Task: estimate the HSE12s result for the (10-10) surface of Ni2H [P-3m1] (10.9 Å film).
Answer: magnetic moment 0.60 Bohr magnetons per atom

Task: estimate the HISS result for the (0001) facet of Sr3MnN3 [P6_3/m] (7.8 Å thick film).
Answer: magnetic moment 0.19 Bohr magnetons per atom

Task: estimate the r2SCAN+rVV10 result for an isolated sheet of CoSb2F12 [P-1] (2 monolayers).
Answer: magnetic moment 0.20 Bohr magnetons per atom

Task: estimate the rMS-RPBEl result for the (101) surface of Ti3Pd2 [P4/mmm] (11.2 Å film).
Answer: magnetic moment 0.27 Bohr magnetons per atom

Q: What does PBEsol give for MgFe2 [P6_3/mmc]?
A: The magnetic moment is 1.09 Bohr magnetons per atom.

Task: estimate the MS-B86bl result for an isolated sheet of Cr2PdTe6 [P-31m] (1-layer).
Answer: magnetic moment 0.57 Bohr magnetons per atom

Task: estimate the r2SCAN result for GdYSc2O6 [Pmn2_1].
Answer: magnetic moment 0.70 Bohr magnetons per atom

Q: What does LDA give for the (100) facet of MgMnP [P4/nmm] (9.3 Å thick film)?
A: The magnetic moment is 0.82 Bohr magnetons per atom.

Q: What does HSE06 give for HfNbTi2O8 [Cmmm]?
A: The magnetic moment is 0.08 Bohr magnetons per atom.

Q: What does r2SCAN give for the (11-20) facet of TaTi2O6 [P-31m] (9.9 Å thick film)?
A: The magnetic moment is 0.11 Bohr magnetons per atom.

Task: estimate the optB86b-vdW result for CrPdAg2 [P4/mmm].
Answer: magnetic moment 1.08 Bohr magnetons per atom

Q: What does BEEF-vdW give for Fe2Pt4Ni3 [C2/m]?
A: The magnetic moment is 1.03 Bohr magnetons per atom.

Q: What does PBEsol give for TaVCrCo [I4/mmm]?
A: The magnetic moment is 0.20 Bohr magnetons per atom.

Task: estimate the PBEsol+SOC result for GdY3Sc4O12 [Pm].
Answer: magnetic moment 0.35 Bohr magnetons per atom

Q: What does LDA give for the (110) facet of Zr2TiAl [Fm-3m] (7.2 Å thick film)?
A: The magnetic moment is 0.41 Bohr magnetons per atom.

Task: estimate the PBEsol+SOC result for Rb2MgMnF6 [P4/mmm] (remark: not the ground state).
Answer: magnetic moment 0.50 Bohr magnetons per atom

Task: estimate the r2SCAN+rVV10 result for Ni8Sb [I4/mmm].
Answer: magnetic moment 0.43 Bohr magnetons per atom

Q: What does HSEsol give for the (110) facet of Co2Ni3 [I4/mmm] (5.2 Å thick film) (remark: doubtful: the run may have ended in a false, metastable or unconverged electronic or spin state)?
A: The magnetic moment is 1.33 Bohr magnetons per atom.

Q: What does r2SCAN-L give for MnIrCoAl [F-43m]?
A: The magnetic moment is 1.01 Bohr magnetons per atom.

Task: estimate the PBEsol+SOC result for the (001) facet of rock-salt USb (18.3 Å thick film).
Answer: magnetic moment 1.13 Bohr magnetons per atom

Q: What does HSE06 give for Mn2Pd3Ag5Au [Cm]?
A: The magnetic moment is 0.85 Bohr magnetons per atom.

Q: What does r2SCAN give for an isolated sheet of Ti2ZrMoSe8 [C2/m] (1-layer)?
A: The magnetic moment is 0.18 Bohr magnetons per atom.

Task: estimate the vdW-DF2 result for a thin (100)-oriented layer of EuTiO3Cl (ca. 9 Å thick).
Answer: magnetic moment 1.00 Bohr magnetons per atom

Q: What does PBEsol give for the (101) facet of Fe5Co4Ni [P4/m] (10.3 Å thick film)?
A: The magnetic moment is 2.15 Bohr magnetons per atom.

Task: estimate the AM05 result for the (11-20) facet of Co2NiAl4 [R3m] (6.8 Å thick film).
Answer: magnetic moment 0.25 Bohr magnetons per atom

Q: What does r2SCAN+rVV10 give for Ni4Au3 [I4/mmm]?
A: The magnetic moment is 0.39 Bohr magnetons per atom.

Task: estimate the SOGGA result for the (10-10) facet of Mn2Ga2Sn [P-3m1] (11.3 Å thick film).
Answer: magnetic moment 1.22 Bohr magnetons per atom

Q: What does PBEsol give for the (10-10) facet of Ni3In [P6_3/mmc] (4.6 Å thick film)?
A: The magnetic moment is 0.24 Bohr magnetons per atom.

Task: estimate the HSE03 result for Fe9Al8In4 [P1].
Answer: magnetic moment 0.97 Bohr magnetons per atom

Q: What does rVV10+SOC give for PuBr3 [Cmcm]?
A: The magnetic moment is 1.18 Bohr magnetons per atom.

Q: What does HSE06 give for the (010) facet of KSr2RuO5 [Immm] (12.2 Å thick film) (remark: not the ground state)?
A: The magnetic moment is 0.33 Bohr magnetons per atom.

Task: estimate the AM05 result for the (101) facet of Mn3B2 [P4/mbm] (7.7 Å thick film).
Answer: magnetic moment 0.64 Bohr magnetons per atom